Computed values

Compound	Space group	Case	Method	Remark	Result	measured
ZrTi6Sb6	P6/mmm	Hf substituting for Ti, 1 in 12	HISS	-	average DOS within approximately ±0.4 eV of the Fermi level 0.303 states/eV per atom	-
Ga3Al2PSb4	R3m	-	AM05	-	average DOS within approximately ±0.2 eV of the Fermi level 0.037 states/eV per atom	-
Zn7IrSr2	P-4m2, No. 115	-	r2SCAN+D3(BJ)+SOC	-	average DOS within approximately ±0.4 eV of the Fermi level 0.441 states/eV per atom	-
CuFe2Zr3	P4/mmm, No. 123	-	r2SCAN meta-GGA	-	cell volume per atom 16 Å³ per atom	-
AlAu4	I4/m, No. 87	(110)-oriented surface, film 10.2 angstroms in thickness	HSE06 hybrid DFT	-	computed electronic band gap 0.0 eV	bulk AlAu4 (cubic): band gap = 0 eV (metallic, no gap)
In2CrTeO8	Cmmm	(010) surface, 10.3 Å film	MS0	-	max. atomic spin moment ms 2.074 Bohr magnetons	-
BiPd6Ca	P4/mmm, No. 123	Zr replacing Ca, 1 out of 4	r2SCAN meta-GGA	doubtful: it includes the strain energy of another functional's geometry	ΔE_sub -1.5 eV	-
V6Mo	R-3	(11-20) surface, 16.7 Å film	vdW-DF-cx	-	average DOS within approximately ±0.2 eV of the Fermi level 1.506 states/eV per atom	-
ZnCd2Te3	C2, No. 5	-	DFT (PBEsol)	-	transverse acoustic velocity vT in polycrystalline form 1.695 km/s; elastic Debye temperature θD 178.3 K	-
Y2I3	C2/m, No. 12	-	HSE06+D3(BJ)	-	computed maximum gap around the Fermi energy 0.942 eV; computed HOMO-LUMO energy gap ΔEHL 0.942 eV	-
In3Se4	-	freestanding sheet	BLYP	-	work function Φ 5.0 eV	-
Al3CuNi2	P4/mmm, No. 123	(110)-oriented surface, film 8.2 angstroms in thickness	HSE06 hybrid DFT	doubtful: it includes the strain energy of another functional's geometry	surface energy γ 1.6 J m⁻²	-
GeSi5	P2/c, No. 13	(001)-oriented surface, 12.3-Å-thick slab passivated with hydrogen	HSE06 hybrid DFT	-	film thickness t between the outermost non-hydrogen atom centers 10.82 Å; d_min (non-H atoms only) 2.336 Å	-
PbO2	Pnma	Na substituting for Pb, 1 in 8	HSE06 hybrid DFT	doubtful: the cell isn't fully relaxed	ΔE_sub 5.9 eV	-
Pt4SnSe10	P-3m1, No. 164	Bi replacing Sn, 1 out of 4	HSE06+D3(BJ)	-	average DOS within approximately ±0.4 eV of the Fermi level 0.109 states/eV per atom	-
BiAsSe3	R3m	sheet, 3 layers	r2SCAN meta-GGA	-	computed smallest direct gap 0.671 eV	-